We ran AM05 on SnS2 (space group Fd-3m) and found that its double refraction (n_e − n_o) is 0.000. Experiment gives SnS2 (CdI2 type, P-3m1) a size of the birefringence of 0.69 (single crystal, at 690 nm).
When BiTaK2O6 (space group Fm-3m) is calculated with LDA, the double refraction (n_e − n_o) is 0.000.
When α-LiH2N (space group I-4) (at 6 GPa) is calculated with GGA-PBEsol (remark: doubtful), the double refraction (n_e − n_o) is 0.036.
When zinc-blende CdSe (space group F-43m) is calculated with PBE+D3(BJ), the double refraction (n_e − n_o) is 0.000. Measurements on CdSe (P63mc) find a size of the birefringence of 0.019 (single crystal, positive uniaxial).